ωB97X-D3(BJ) predicts that gaseous TeH(SH)⁺ (doublet, cation of: hydrido(sulfanyl)tellurium) has a Hirshfeld charge on Te of 0.63 e, a partial charge (Hirshfeld) of the lone H on central Te of 0.08 e, a Hirshfeld partial charge of the hydrosulfido ligand of 0.29 e, a Hirshfeld spin population on the Te atom of 0.68, a Hirshfeld spin population on the terminal H atom bonded to the central Te of 0.01 and a Hirshfeld spin population on the sulfanyl ligand of 0.31. ωB97X-D3(BJ) predicts that gaseous TeO2Cl2⁺ (doublet, cation of: dichlorodioxotellurium) has a Hirshfeld charge on Te of 0.94 e, an algebraically smallest Hirshfeld charge of an individual oxygen atom of -0.23 e, a most positive O net atomic charge by Hirshfeld partitioning of -0.01 e, a partial charge per Cl atom (Hirshfeld) of 0.15 e, a Hirshfeld spin population on the Te atom of 0.03 and a lowest Hirshfeld spin population among the oxygen atoms of 0.04. ωB97X-D3(BJ) predicts that gaseous TeCl(OiPr)⁻ (doublet, anion of: chloro(isopropoxo)tellurium) has a Hirshfeld charge on Te of -0.03 e, a Hirshfeld charge on Cl of -0.57 e, a net charge on the O-i-Pr group from Hirshfeld population analysis of -0.40 e, a Hirshfeld spin population on the Te atom of 0.82, a Hirshfeld spin population on the Cl atom of 0.05 and an integrated Hirshfeld spin density on the isopropoxy group of 0.13. ωB97X-D3(BJ) gives gaseous Te(SH)⁻ (singlet, anion of: (sulfanyl)tellurium) a Hirshfeld charge on Te of -0.69 e and a Hirshfeld partial charge of the hydrosulfido ligand of -0.31 e. ωB97X-D3(BJ) gives gaseous TeOF⁻ (singlet, anion of: fluorooxotellurium) a Hirshfeld charge on Te of -0.07 e, a Hirshfeld charge on O of -0.57 e and a Hirshfeld charge on F of -0.35 e. ωB97X-D3(BJ) gives gaseous TeH(vinyl)⁺ (doublet, cation of: hydrido(vinyl)tellurium) a Hirshfeld charge on Te of 0.67 e, a partial charge (Hirshfeld) of the lone H on central Te of 0.08 e, a Hirshfeld charge on the vinyl group of 0.25 e, a Hirshfeld spin population on the Te atom of 0.75, a Hirshfeld spin population on the terminal H atom bonded to the central Te of 0.01 and a spin population on the CH=CH2 group (Hirshfeld) of 0.24. ωB97X-D3(BJ) predicts that gaseous Te(SH)2 (name: bis(sulfanyl)tellurium) has a Hirshfeld charge on Te of 0.13 e and a Hirshfeld charge per sulfanyl ligand of -0.06 e. ωB97X-D3(BJ) predicts that gaseous TeCl3⁺ (singlet, cation of: tellurium trichloride) has a Hirshfeld charge on Te of 0.81 e and a partial charge per Cl atom (Hirshfeld) of 0.06 e. ωB97X-D3(BJ) predicts that gaseous TeBr3⁺ (singlet, cation of: tellurium tribromide) has a Hirshfeld charge on Te of 0.67 e and a partial charge per Br atom (Hirshfeld) of 0.11 e. ωB97X-D3(BJ) gives gaseous Te(SiH3)Cl (name: chloro(silyl)tellurium) a Hirshfeld charge on Te of 0.09 e, a silyl Hirshfeld charge of 0.06 e and a Hirshfeld charge on Cl of -0.14 e. ωB97X-D3(BJ) predicts that gaseous TeOBr2 (name: dibromooxotellurium) has a Hirshfeld charge on Te of 0.61 e, a Hirshfeld charge on O of -0.40 e and a partial charge per Br atom (Hirshfeld) of -0.11 e. ωB97X-D3(BJ) predicts that gaseous TeCl⁻ (singlet, anion of: tellurium monochloride) has a Hirshfeld charge on Te of -0.64 e and a Hirshfeld charge on Cl of -0.36 e. ωB97X-D3(BJ) predicts that gaseous TeMe(CF3)⁺ (doublet, cation of: methyl(trifluoromethyl)tellurium) has a Hirshfeld charge on Te of 0.71 e, a Hirshfeld charge of the methyl ligand of 0.18 e, a sum of Hirshfeld atomic charges over the CF3 group of 0.11 e, a Hirshfeld spin population on the Te atom of 0.91, a methyl Hirshfeld spin population of 0.06 and a Hirshfeld spin on the CF3 fragment of 0.03. ωB97X-D3(BJ) gives gaseous TeMe(NHMe) (name: methyl(methylamido)tellurium) a Hirshfeld charge on Te of 0.15 e, a Hirshfeld charge of the methyl ligand of -0.05 e and a Hirshfeld charge on the methylamido ligand of -0.10 e. ωB97X-D3(BJ) gives gaseous TeEtF (name: ethylfluorotellurium) a Hirshfeld charge on Te of 0.24 e, a q_Hirshfeld(Et) of -0.01 e and a Hirshfeld charge on F of -0.23 e. ωB97X-D3(BJ) gives gaseous TeEtCl⁻ (doublet, anion of: chloro(ethyl)tellurium) a Hirshfeld charge on Te of -0.22 e, a q_Hirshfeld(Et) of -0.20 e, a Hirshfeld charge on Cl of -0.58 e, a Hirshfeld spin population on the Te atom of 0.74, a Hirshfeld spin population on the ethyl ligand of 0.04 and a Hirshfeld spin population on the Cl atom of 0.22. ωB97X-D3(BJ) gives gaseous Te(SiMe3)⁻ (singlet, anion of: (trimethylsilyl)tellurium) a Hirshfeld charge on Te of -0.68 e and a Hirshfeld charge on the trimethylsilyl ligand of -0.33 e. ωB97X-D3(BJ) predicts that gaseous TeCl(SH) (name: chloro(sulfanyl)tellurium) has a Hirshfeld charge on Te of 0.19 e, a Hirshfeld charge on Cl of -0.17 e and a Hirshfeld partial charge of the hydrosulfido ligand of -0.03 e. ωB97X-D3(BJ) gives gaseous TeH(SiH3)⁺ (doublet, cation of: hydrido(silyl)tellurium) a Hirshfeld charge on Te of 0.58 e, a partial charge (Hirshfeld) of the lone H on central Te of 0.08 e, a silyl Hirshfeld charge of 0.34 e, a Hirshfeld spin population on the Te atom of 0.93, a Hirshfeld spin population on the terminal H atom bonded to the central Te of 0.01 and a Hirshfeld spin population of the silyl group of 0.06. ωB97X-D3(BJ) predicts that gaseous Te(vinyl)Cl⁻ (doublet, anion of: chloro(vinyl)tellurium) has a Hirshfeld charge on Te of -0.17 e, a Hirshfeld charge on the vinyl group of -0.25 e, a Hirshfeld charge on Cl of -0.58 e, a Hirshfeld spin population on the Te atom of 0.71, a spin population on the CH=CH2 group (Hirshfeld) of 0.04 and a Hirshfeld spin population on the Cl atom of 0.24. ωB97X-D3(BJ) gives gaseous TeHBr (name: bromohydridotellurium) a Hirshfeld charge on Te of 0.11 e, a Hirshfeld charge on H of 0.01 e and a Hirshfeld charge on Br of -0.12 e. ωB97X-D3(BJ) predicts that gaseous Te(tBu)⁻ (singlet, anion of: (tert-butyl)tellurium) has a Hirshfeld charge on Te of -0.63 e and a Hirshfeld charge of the tBu ligand of -0.37 e. ωB97X-D3(BJ) predicts that gaseous TeMe(SMe) (name: (methanethiolato)(methyl)tellurium) has a Hirshfeld charge on Te of 0.10 e, a Hirshfeld charge of the methyl ligand of -0.03 e and a Hirshfeld charge on the methanethiolato ligand of -0.07 e. ωB97X-D3(BJ) predicts that gaseous TeI3⁻ (singlet, anion of: tellurium triiodide) has a Hirshfeld charge on Te of 0.05 e, an algebraically smallest Hirshfeld charge of an individual iodine atom of -0.44 e and a most positive I net atomic charge by Hirshfeld partitioning of -0.16 e. ωB97X-D3(BJ) predicts that gaseous TeMe(SH) (name: methyl(sulfanyl)tellurium) has a Hirshfeld charge on Te of 0.10 e, a Hirshfeld charge of the methyl ligand of -0.03 e and a Hirshfeld partial charge of the hydrosulfido ligand of -0.08 e. ωB97X-D3(BJ) gives gaseous TeMeBr (name: bromo(methyl)tellurium) a Hirshfeld charge on Te of 0.14 e, a Hirshfeld charge of the methyl ligand of -0.01 e and a Hirshfeld charge on Br of -0.13 e. ωB97X-D3(BJ) gives gaseous TeOCl2⁺ (doublet, cation of: dichlorooxotellurium) a Hirshfeld charge on Te of 0.89 e, a Hirshfeld charge on O of -0.05 e, a partial charge per Cl atom (Hirshfeld) of 0.08 e, a Hirshfeld spin population on the Te atom of 0.04, a Hirshfeld spin population on the O atom of 0.91 and a per-atom Cl Hirshfeld spin population of 0.03. ωB97X-D3(BJ) gives gaseous Te(SH)2⁺ (doublet, cation of: bis(sulfanyl)tellurium) a Hirshfeld charge on Te of 0.58 e, a Hirshfeld charge per sulfanyl ligand of 0.21 e, a Hirshfeld spin population on the Te atom of 0.64 and a Hirshfeld spin population on each sulfanyl ligand of 0.18. ωB97X-D3(BJ) predicts that gaseous Te(iPr)F (name: fluoro(isopropyl)tellurium) has a Hirshfeld charge on Te of 0.24 e, an isopropyl Hirshfeld charge of -0.01 e and a Hirshfeld charge on F of -0.23 e. ωB97X-D3(BJ) gives gaseous TeO2(OH) (name: hydroxodioxotellurium) a Hirshfeld charge on Te of 0.74 e, a lowest Hirshfeld charge on a terminal O atom bonded to the central Te of -0.43 e, a Hirshfeld charge of the most positive terminal O attached to the central Te of -0.18 e, a Hirshfeld charge of the hydroxo ligand of -0.12 e, a Hirshfeld spin population on the Te atom of 0.04 and a minimum Hirshfeld spin population ρs among O atoms bonded only to the central Te of 0.06. ωB97X-D3(BJ) predicts that gaseous TeH(OSiMe3) (name: hydrido(trimethylsiloxo)tellurium) has a Hirshfeld charge on Te of 0.20 e, a partial charge (Hirshfeld) of the lone H on central Te of 0.00 e and a Hirshfeld charge on the trimethylsiloxo ligand of -0.19 e. ωB97X-D3(BJ) gives gaseous TeMe(CF3) (name: methyl(trifluoromethyl)tellurium) a Hirshfeld charge on Te of 0.12 e, a Hirshfeld charge of the methyl ligand of 0.00 e and a sum of Hirshfeld atomic charges over the CF3 group of -0.12 e.